Simulation summary

According to DFT (r2SCAN), chromium solute at the Σ11[1-10](113) symmetrical tilt grain boundary in face-centered cubic rhodium (solute swapped for a Rh atom 2.3 Å from the plane of the boundary, one per 0.84 nm² of boundary area) (remark: this method missed its lab check) has a ΔE_seg (bulk Rh substitutional reference, negative = exothermic segregation) of 0.04 eV.